Sc3MgIn(1 0 3) in I4mm, no. 107
functional: r2SCAN+rVV10
surface energy: 1.41 J m⁻²

Ca3AsN in Pm-3m, (211) surface
functional: r2SCAN
surface energy: 1.11 J m⁻²

Y8Si11(11-20) in P-6m2, no. 187
functional: r2SCAN
surface energy: 0.66 J m⁻²

RhGa15Ge4Sb8Te4 in Cm, (110) surface
functional: r2SCAN
surface energy: 0.62 J m⁻²